r²SCAN + a Boltzmann size-effect model run on hexagonal SrAg5 (P6/mmm), (10-10) single crystal, in-plane transport perpendicular to [0001], fully diffuse surface scattering (p = 0) (remark: not checked against measurements; its bulk resistivity comes from a calculation that missed its lab check) finished: thin-film resistivity at 295 K (5 nm thick) = 19.4 μΩ cm, thin-film resistivity at 295 K (10 nm thick) = 15.2 μΩ cm, thin-film resistivity at 295 K (20 nm thick) = 12.8 μΩ cm